Formula  Symmetry  Functional  Result
Pd₃VTe₄  R3m  r2SCAN+rVV10  average Bader charge of Pd -0.26 e; average Bader charge of V 1.15 e; average Bader charge of Te -0.09 e
Ni4ZnAl5  P4/mmm  DFT-r2SCAN  average Bader charge of Ni -1.95 e; average Bader charge of Zn -0.82 e; average Bader charge of Al 1.72 e